{"compound": "a-In–Ga–Zn–O with cation ratio In:Ga:Zn = 1:2:1", "system": "O atom (bonded to 1 In and 2 Ga; 3.06 Å from the defect) at interstitial H (charge -1; as H on metal; nearest metals Ga at 1.5 Å, Ga at 2.6 Å, Ga at 2.8 Å, Ga at 3.4 Å and Zn at 3.4 Å)", "method": "LAK on r²SCAN geometries", "remark": "such values missed their lab check; a learned potential made the glass; usually not the lowest form at this charge; includes a lasting rearrangement of the glass", "¹⁷O quadrupole coupling constant (C_Q) [MHz]": 4.70}
{"compound": "cubic Y2O3", "space_group": "Ia-3", "system": "Ca on Y's site next to a vacancy of O, in its lowest form at each charge", "method": "DFT-HSE06", "remark": "not checked against measurements", "ε(0/+1) − Ev [eV]": 3.47, "dε(+1/0)/dP, referenced to the VBM [meV/GPa]": -7, "linear pressure coefficient of E_CBM − ε(+1/0) [meV/GPa]": 36}
{"compound": "Ga-Zn-O in the amorphous phase (Ga:Zn at. ratio 1:2)", "system": "O atom (bonded to 4 Zn; 3.10 Å from the defect) at an O vacancy holding one H (charge +1; as H on metal; the missing O was bonded to 4 Zn; nearest metals Zn at 1.7 Å, Zn at 1.9 Å, Zn at 2.1 Å, Zn at 2.4 Å and Zn at 3.4 Å)", "method": "DFT-r2SCAN", "remark": "such values missed their lab check; a learned potential made the glass; the sign means little, as η is near 1", "¹⁷O quadrupole coupling constant (C_Q) [MHz]": 2.17, "quadrupolar asymmetry parameter ηQ": 0.90}
{"compound": "m-ZrO2(-111) surface, modified from bare by replacing O with 2 F (6.8 nm⁻²)", "system": "recoil ejection of ZrF from the surface, kick along the outward normal to the group ZrF as a whole with ligands that it shared with its neighbours, which has 4 Zr-O, 3 Zr-F and 1 F-Zr bonds to the surface and whose Zr lies 2.95 Å below the highest atom, 1.33 nm² cell at 0 K, one trajectory after a recoil of 14.21 eV", "method": "r²SCAN molecular dynamics", "remark": "may be off, as the trajectory didn't conserve energy well", "ZrF2O exit angle relative to the normal as it clears the surface [deg]": 6, "translational kinetic energy of ZrF2O parallel to the surface at the moment of escape [eV]": 0.02, "rovibrational kinetic energy of ZrF2O as it clears the surface [eV]": 0.62, "E_kin of the slab at the instant the ejected ZrF2O clears the surface [eV]": 3.17, "maximum atomic displacement in the slab as the ZrF2O clears the surface [Å]": 2.48}
{"compound": "clean Co(0001)", "system": "reaction NH3 → NH2* + H* (dissociative adsorption), 0.84 nm² cell", "method": "RPBE//r²SCAN+rVV10", "remark": "not checked against measurements", "E_ads before reaction (negative = bound) [eV]": -0.42, "energy of the product relative to the separated reactants [eV]": -0.08, "reaction energy ΔE, separated reactants → product, at the most favorable site found [eV]": -0.16}
{"compound": "Ru diffusion along the Σ11 [1-10] symmetric tilt boundary with a (113) boundary plane in fcc Ir", "method": "DFT-r2SCAN", "remark": "this method missed its lab check; not relaxed in its magnetic state", "minimum activation energy over directions, referenced to bulk diffusion [eV]": -1.70, "effective boundary activation energy with segregation, Qgb + E_seg, minus the bulk activation energy (lowest-Q direction) [eV]": -1.70}
{"compound": "a-In–Ga–Zn–O with cation ratio In:Ga:Zn = 3:2:1", "system": "O atom (neighbours Ga at 1.81 Å (which has 4 O), Ga at 1.88 Å (5 O), In at 2.10 Å (6 O); 3.45 Å from the defect) at an O vacancy holding one H (charge +1; as H on metal; the missing O was bonded to 3 In and 1 Ga; nearest metals In at 2.1 Å, In at 2.3 Å, In at 2.3 Å, Ga at 2.4 Å and Ga at 3.7 Å)", "method": "LAK ΔSCF on r²SCAN geometries", "remark": "not checked against measurements; a learned potential made the glass; without the cell's charged background, about 0.2 eV higher per unit of positive charge", "O 1s core-level binding energy shift relative to the O average in the defect-free film [eV]": -0.83}
{"compound": "tetragonal HfSiO4", "space_group": "No. 141", "system": "P_Si–N_O, charge -1, spin 1/2, about C1 symmetry, nucleus: O with 1 Si at 1.61 Å and 2 Hf at 2.18 to 2.19 Å, 2.19 Å from the atom with the most spin, the lower in isotropic coupling's size of 2 such", "method": "DD-PBE0 on HSE06 geometries", "remark": "this charge is never the stable one", "a_iso(¹⁷O) [MHz]": 7.51, "anisotropic ¹⁷O hyperfine coupling constant b (A∥ = a + 2b) [MHz]": -1.75, "N↑ − N↓ in the atom's Voronoi cell [electrons]": 0.047}
{"compound": "Zn2SnO4", "space_group": "P4122", "system": "interstitial Ar", "method": "DFT-HSE06", "remark": "the guest may have taken a host atom's site; this charge state isn't settled", "shortest Ar–Zn bond length, q = +3 [Å]": 2.58}
{"compound": "cubic TiC", "space_group": "No. 225", "system": "one O atom captured by the C monovacancy", "method": "PBEsol on rescaled r²SCAN geometries", "remark": "not checked against measurements", "log₁₀ cv for 50% O trapping at 100 °C (cv in vacancies per host atom)": -50.4, "log₁₀ cv for 50% O trapping at 400 °C (cv in vacancies per host atom)": -27.7, "log₁₀ cv for 50% O trapping at 800 °C (cv in vacancies per host atom)": -17.1}
{"compound": "a Mo vacancy near the interface of amorphous SiO2 on monolayer MoS2", "system": "3.1 Å into the monolayer MoS2 from interface 2, at a site bonded to 6 S, Fermi level at the VBM of monolayer MoS2, against bcc Mo", "method": "HSE06+D3(BJ)", "remark": "one site in one model; includes a wider rearrangement of the stack; the carrier is trapped on other atoms nearby; not converged with the cell's size; a hybrid's energy for a metal is a doubtful reference; not checked against measurements", "defect formation energy in charge state 0 [eV]": 7.81}
{"compound": "In-Ga-O in the amorphous phase (In:Ga at. ratio 1:2)", "system": "O atom (bonded to 1 In and 2 Ga; 3.57 Å from the defect) at interstitial H (charge +1; as a hydroxyl; nearest metals Ga at 2.3 Å, Ga at 2.4 Å, In at 2.5 Å, Ga at 3.0 Å and In at 3.0 Å)", "method": "HSE06 on r²SCAN geometries", "remark": "such values missed their lab check; a learned potential made the glass", "¹⁷O quadrupole coupling constant (C_Q) [MHz]": 5.94}
{"compound": "W", "space_group": "Pm-3n", "system": "A15 structure, in shear on (011) along [100], other stresses relaxed", "method": "DFT-r2SCAN", "remark": "this method missed its lab check", "theoretical shear strength at the first true-stress peak [GPa]": 21.6, "normalized ideal shear strength τ_max/G": 0.199}
{"compound": "GaAs:Pb (F-43m, [Pb] = 1.4×10²¹ cm⁻³, 6.25% of the Ga sublattice)", "system": "periodic array of neutral dopants, at the undoped r2SCAN lattice, no spin-orbit coupling", "method": "HSE06 on r²SCAN geometries", "remark": "not checked against measurements; a negative gap means that bands overlap; its carriers are neither clearly free nor bound", "computed bandgap from the top of the filled bands to the bottom of the empty bands in the doped cell, on the sampled k-mesh [eV]": -0.221}
{"compound": "diamond-cubic Ge", "system": "V_Ge–C_Ge, in its lowest form at each charge", "method": "DD-r²SCAN", "remark": "the spin is unsure", "V_rel (q = -1, EF = VBM) [Å3]": -30.7, "relaxation volume ΔV_rel of the -1 charge state, Fermi energy at the conduction band edge [Å3]": -38.5, "gradient of formation energy against tensile biaxial strain, (001) plane, charge -1, p-type limit (EF at VBM) [meV/%]": 184, "strain derivative of the defect formation energy for uniaxial stress along [110] (tensile strain positive), charge state -1, EF at the VBM, minimum over defect orientations [meV/%]": 42, "formation energy change per unit tensile strain under [110] uniaxial stress, highest value over orientations, q = -1, EF at the valence band maximum [meV/%]": 139}
{"compound": "Cu on In's site near the interface of amorphous HfO2 on amorphous In3GaZn2O8", "system": "0.6 Å into the amorphous In3GaZn2O8 from interface 2, at a site bonded to 6 O", "method": "DFT-HSE06", "remark": "one site in one model; not converged with the cell's size", "(0/-1) charge transition level above the a-In3GaZn2O8 VBM [eV]": 1.14, "Ec − E(0/-1), amorphous In3GaZn2O8 [eV]": 1.12, "(0/-1) charge transition level above the a-HfO2 VBM [eV]": 1.13, "Ec − E(0/-1), amorphous HfO2 [eV]": 4.42}
{"compound": "In-Ga-O in the amorphous phase (In:Ga at. ratio 1:5)", "system": "In atom (bonded to 5 O; 3.67 Å from the defect) at an O vacancy (charge 0; the missing O was bonded to 1 In and 2 Ga; nearest metals Ga at 1.4 Å, In at 1.7 Å, Ga at 2.6 Å, Ga at 3.5 Å and Ga at 3.5 Å)", "method": "DFT-r2SCAN", "remark": "such values missed their lab check, which had only other elements; a learned potential made the glass; includes a lasting rearrangement of the glass", "¹¹⁵In NMR quadrupolar coupling parameter C_Q [MHz]": 162, "quadrupolar asymmetry parameter ηQ": 0.52}
{"compound": "B4 ZnO", "system": "Si_Zn–Mg_Zn, charge +2, Cs symmetry, local vibrational mode: the 7th highest of 9 found about its light atoms, in a phonon gap", "method": "DFT-r2SCAN", "remark": "its lab check passed, but had no case like this; further local modes may be missing", "harmonic vibrational frequency [cm⁻¹]": 322, "harmonic vibrational wavenumber after ²⁴Mg → ²⁶Mg substitution of the defect Mg atom [cm⁻¹]": 319}
{"compound": "amorphous In-Zn oxide (In:Zn = 5:1)", "system": "O atom (bonded to 4 In; 3.12 Å from the defect) at an O vacancy (charge 0; the missing O was bonded to 1 In and 2 Zn; nearest metals Zn at 1.6 Å, Zn at 1.6 Å, In at 1.8 Å, In at 3.1 Å and In at 3.6 Å)", "method": "DFT-r2SCAN", "remark": "such values missed their lab check; a learned potential made the glass; the sign means little, as η is near 1", "¹⁷O quadrupole coupling constant (C_Q) [MHz]": -1.57, "quadrupolar asymmetry parameter ηQ": 0.99}
{"compound": "initially bare ZrN(100), after replacing 7.2 N per nm² by 2 O each", "system": "0.84 nm² cell", "method": "r²SCAN+rVV10", "remark": "a rebuilt layer, which a real surface needn't reach; from a provisional projection", "pre-modification mean ICOHP of the back bonds to N that survive, at surface Zr that becomes bonded to 1 added O [eV]": -3.19, "mean ICOHP of the intact Zr–N back bonds after modification, for surface Zr bonded to 1 added O [eV]": -3.43}
{"compound": "wurtzite GaN", "system": "F_i–F_i, charge -2, Cs symmetry, local vibrational mode: the highest of 3 found about its light atoms, shared by the defect's F and F, in a phonon gap", "method": "DFT-r2SCAN", "remark": "its lab check passed, but had no case like this", "harmonic vibrational frequency [cm⁻¹]": 481, "ω_harm (72-site cell, 1 k-point) [cm⁻¹]": 469}
{"compound": "amorphous ZrSiO4 with one added Ru atom", "system": "charge +4, Fermi level at mid-gap, mean over cells' lowest sites", "method": "r²SCAN+rVV10 on r²SCAN geometries", "remark": "not checked against measurements; a learned potential made the glass", "solution energy relative to bulk Ru [eV]": 4.53, "solution energy with a gas-phase Ru atom as reference [eV]": -2.14}
{"compound": "Ru(0001), with a quarter layer of O in hcp hollows (2×2)", "system": "band of the symmetric Ru-C stretch of CH3 bonded to three Ru (one mode per cell) at the reacting site after the step AlMe3 → AlMe2* + Me*, 1.0 nm² cell", "method": "r²SCAN+rVV10", "remark": "the product may have lower forms", "average interatomic distance in the bonds that stretch [Å]": 2.328, "Cartesian spring constant between the bonded atoms along the internuclear axis [eV/Å²]": 1.7}
{"compound": "amorphous In-Ga-Zn oxide (In:Ga:Zn = 2:3:1)", "system": "O atom (bonded to 2 In and 1 Ga; 2.80 Å from the defect) at an O vacancy (charge +2; the missing O was bonded to 2 Ga and 1 Zn; nearest metals Zn at 2.2 Å, In at 2.5 Å, Ga at 2.7 Å, Ga at 3.0 Å and Zn at 3.2 Å)", "method": "LAK on r²SCAN geometries", "remark": "such values missed their lab check; a learned potential made the glass", "¹⁷O quadrupole coupling constant (C_Q) [MHz]": 5.79}
{"compound": "SiH3(NiPr2)/Si0.5Ge0.5(100) with OH bonded to the dimer Si and H bonded to the dimer Ge, alternating from side to side along the row", "system": "coverage 0.82 per nm², intact", "method": "HSE06-D3//r²SCAN+rVV10", "remark": "not checked against measurements; one random arrangement of the alloy", "E_slab+ads − E_slab − E_ads,free [eV]": -0.81}
{"compound": "amorphous In-Ga-Zn oxide (In:Ga:Zn = 3:1:1)", "system": "O atom (bonded to 1 In, 2 Ga and 1 Zn; to 1 In, 1 Ga and 1 Zn without the defect; 3.71 Å from the defect) at interstitial H (charge -1; as a hydroxyl; nearest metals Ga at 2.4 Å, In at 2.5 Å, In at 2.6 Å, Ga at 2.9 Å and In at 3.1 Å)", "method": "LAK on r²SCAN geometries", "remark": "such values missed their lab check; a learned potential made the glass; it may ionize in a larger cell; metals trap two of the electrons, and in HSE06 such forms are almost never as stable as charge +1; includes a lasting rearrangement of the glass", "¹⁷O quadrupole coupling constant (C_Q) [MHz]": 2.60}
{"compound": "short-circuited Ru(0001)/HfO2(111)/Ru(0001) capacitor with a polar Pca2_1 film", "system": "6 cation planes thick, hcp Ru strained to fit the film, abrupt single-domain model, polarization counted from cubic fluorite, with 1/2 H added for each outermost cation at its top interface, polarized away from the top interface", "method": "PBEsol with a finer k-mesh on r²SCAN+rVV10 geometries", "remark": "the same calculation in HSE06 missed its lab check", "Φn (P pointing away from the interface) [eV]": 1.94, "n-type Schottky barrier with polarisation pointing towards the interface [eV]": 2.02, "p-type Schottky barrier with polarisation pointing away from the interface [eV]": 2.42, "hole Schottky barrier height with polarization pointing toward the interface [eV]": 2.34}
{"compound": "the gas-phase ligand exchange RhF6 + TiCl4 → RhClF5 + TiCl3F", "method": "transition-state theory with Eckart tunneling on PW6B95-D3(BJ)//ωB97X-D3(BJ)", "remark": "not checked against measurements; in ωB97M-V at 300 °C it's limited by collisions, so only an upper bound; overstated, as the saddle lies below the reactants; the pair may be trapped as a complex", "log10(k∞/cm³ molecule⁻¹ s⁻¹) at 100 °C": -9.7, "log10(k∞/cm³ molecule⁻¹ s⁻¹) at 200 °C": -9.6, "log10(k∞/cm³ molecule⁻¹ s⁻¹) at 300 °C": -9.6, "log10(k∞/cm³ molecule⁻¹ s⁻¹) at 400 °C": -9.6}
{"compound": "a-InGaZnO4 at a low density of 4.75 g/cm³", "system": "H atom (neighbours Zn at 1.75 Å (which has 3 O), In at 1.98 Å (4 O), In at 2.02 Å (4 O); nearest O at 2.55 and 2.61 Å) at an O vacancy holding one H (charge 0; as H on metal; the missing O was bonded to 3 In; nearest metals In at 1.8 Å, In at 2.0 Å, In at 2.2 Å, Zn at 3.1 Å and Zn at 3.3 Å)", "method": "LAK on r²SCAN geometries", "remark": "not checked against measurements; a learned potential made the glass; it may ionize in a larger cell; this form is never the stable one in HSE06", "¹H isotropic hyperfine coupling constant [MHz]": 148, "principal value of A(¹H) with the smallest magnitude [MHz]": 143, "¹H hyperfine coupling tensor principal component (intermediate in magnitude) [MHz]": 144, "principal hyperfine parameter Aii of ¹H (largest in magnitude) [MHz]": 158}
{"compound": "amorphous In-Ga-Zn oxide (In:Ga:Zn = 1:4:1)", "system": "metal with a share of the trapped electrons at an O vacancy holding one H (charge -1; with two electrons trapped on metals)", "method": "LAK ΔSCF on r²SCAN geometries", "remark": "not checked against measurements; a learned potential made the glass; without the cell's charged background, about 0.2 eV higher per unit of positive charge; some sites may ionize in a larger cell; some sites include a lasting rearrangement of the glass; most sites are probably less stable than at charge +1", "Ga 2p BE shift vs. the defect-free film's Ga mean (average of 31 Ga sites) [eV]": -0.62, "Ga 2p BE shift vs. the defect-free film's Ga mean (lowest of 31 Ga sites) [eV]": -1.30, "Ga 2p core-level binding energy shift relative to the Ga average in the defect-free film (maximum over 31 sites where the atom is Ga) [eV]": 0.18, "mean shift in Ga 2p core-electron binding energy (ΔCEBE) across the 23 sites whose first coordination shell is 3 O, measured from the Ga average in the defect-free film [eV]": -0.62, "mean shift in Ga 2p core-electron binding energy (ΔCEBE) across the 4 sites whose first coordination shell is 4 O, measured from the Ga average in the defect-free film [eV]": -0.54, "In 3d BE shift vs. the defect-free film's In mean (average of 11 In sites) [eV]": -0.58}
{"compound": "zinc-blende CdTe", "space_group": "No. 216", "system": "point defect Zn_Cd", "method": "r²SCAN+rVV10", "zinc Bader net charge at a total defect charge of 0 [e]": 0.63}
{"compound": "perovskite phase of GdScO3", "system": "(111) film at -2% biaxial strain, space group P21/c, pseudocubic axes a ≤ b ≤ c, single domain at 0 K and fixed strain", "method": "DFT (LDA)", "remark": "not checked against measurements", "min. principal dielectric constant (static)": 20.5, "principal static dielectric constant ε2 (ε1 ≤ ε2 ≤ ε3)": 25.0, "largest eigenvalue of the static dielectric tensor": 25.3}